DFT results

* a-In–Ga–Zn–O with cation ratio In:Ga:Zn = 1:3:2, O atom (bonded to 1 In and 2 Ga; 2.78 Å from the defect) at interstitial H (charge -1; as H on metal; nearest metals Zn at 1.9 Å, In at 1.9 Å, Ga at 2.6 Å, In at 2.8 Å and Zn at 2.8 Å): DFT-r2SCAN (remark: not checked against measurements; a learned potential made the glass; usually not the lowest form at this charge; includes a lasting rearrangement of the glass; without the cell's charged background, about 0.2 eV higher per unit of positive charge; with the core hole its sign may differ) ΔE_B(O 1s, initial state) with respect to the pristine-film O average -0.78 eV, initial-state O 1s core-level binding energy shift relative to the same atom in the defect-free structure -0.04 eV